Task: estimate the DFT-HSE06 result for In₂₄CrSi₁₁S₃₆ (P1).
Answer: calculated band gap 1.12 eV

Task: estimate the r²SCAN+rVV10 result for the (101̄2) facet of Hf₅Si₃ (P6₃/mcm).
Answer: workfunction 4.04 eV

Task: estimate the DFT-r2SCAN result for YFe₂ (P6₃/mmc).
Answer: max. atomic moment 2.66 μB, magnetisation μ0M 0.89 T, abs(P(EF)) 66 % and min(E_non-FM) − EFM 16 meV per magnetic atom
As measured, YFe2 (MgCu2 type, Fd-3m) has an ordered moment of 1.77 μB (for Fe). As measured, YFe2 (cubic, Fd-3m) has a saturation moment per atom of 0.967 μB (magnetization).

Task: estimate the DFT-r2SCAN result for NbNi₃ (Pmmn).
Answer: B0 231 GPa

Q: What does DFT-r2SCAN give for MgAl₂GeN₄ (Pmn2₁) (elements: metals)?
A: The minimum site-exchange energy of two unlike atoms is 0.47 eV.

Q: What does DFT-PBEsol give for Sr₈Bi₅As (I4̄)?
A: The mass density is 6.19 g cm⁻³, the ΔE vs. competing phases is 33 meV per atom and the DOS at EF is 0.77 per eV per atom.

Task: estimate the DFT-r2SCAN result for CrRhGe (P6̄2m).
Answer: enthalpy of formation -0.38 eV/atom

Task: estimate the r²SCAN+U result for an oxygen interstitial in Ba₂GdCu₂CoO₇ (Pmmm).
Answer: O binding energy (one added atom) 1.57 eV, excess volume of the cell with one added O atom over the pristine cell 9.3 Å3, change in total magnetic moment of the cell on adding one O atom 0.00 μB and magnitude of the relaxation volume of a single O interstitial 9.29 Å3